First-principles data

According to HSE06 on r²SCAN geometries, an O atom (bonded to 2 In and 2 Ga at 1.89 to 2.42 Å) in amorphous 2:3:1 indium-gallium-zinc oxide (no defects, quench #3) (remark: such values missed their lab check; a learned potential made the glass) has a ¹⁷O quadrupole coupling constant (C_Q) of 2.13 MHz.